Ti₃Pt₂Zn (Pmma) was studied in LDA (remark: doubtful), where its maximum site-projected spin moment equals 0.000 μ_B.
Ni₅InTe (P4/mmm) was studied in PBEsol+DMFT, where its maximum long-time d-shell magnetic moment in the paramagnetic phase equals 0.087 μ_B and its maximum instantaneous local moment of a d shell equals 0.996 μ_B.
Within GAM, MgCdZnSe₃(101̄0) (P6₃mc) (thickness t = 7.2 Å) (remark: doubtful: it includes the strain energy of another functional's geometry) is found to have an E_surf of 0.3 J/m^2.
Ti₅Mn₄Fe (P4/mmm) was studied in PET-OMat-S (machine-learned potential), where its lowest optical phonon frequency at Γ (imaginary shown as negative) equals 59.15 1/cm.
HfZr₃Ti₄Pd₄ (I4mm) was studied in PET-OMat-S (machine-learned potential), where its G_H equals 46.44 GPa, its VRH-averaged elastic modulus E equals 124.1 GPa, its frequency of the highest optical mode at Γ in the computed cell equals 260.4 1/cm, its excess enthalpy over a mechanical mixture of P4/mmm ZrTiPd and P4/mmm HfTiPd equals 0.535 meV atom⁻¹, its ν_VRH equals 0.336 and its longitudinal acoustic velocity (polycrystalline average) equals 4.795 km s⁻¹.
The (11-20) surface of VTi3C3N (R3m) (7.5 Å film) was studied in HSE06 (remark: doubtful: it includes the strain energy of another functional's geometry), where its E_surf equals 3.5 J/m^2.
KNaMg₂Bi₂ (P4mm) was studied in HSE06, where its theoretical largest energy gap near the Fermi level equals 0.702 eV and its theoretical HOMO-LUMO gap equals 0.702 eV.
Ag substituting for Sr (site 2 of 2) in α-SrSiO3 (C2/c) (1 in 6) was studied in PBEsol, where its ΔE_sub equals 8.2 eV.